Simulation summary

Task: estimate the r²SCAN result for Yb2CuGe4O12 (#2).
Answer: theoretical E_gap 0.64 eV